DFT results

| Crystal | Symmetry | Method | Remark | Formation energy referenced to the Pm3̄ phases of Zr₆AuSn and Hf₆AuSn [meV/atom] |
|---|---|---|---|---|
| rhombohedral SnAuZr₃Hf₃ | R3, #146 | DFT-LDA | doubtful: it includes the strain energy of another functional's geometry | 3.433 |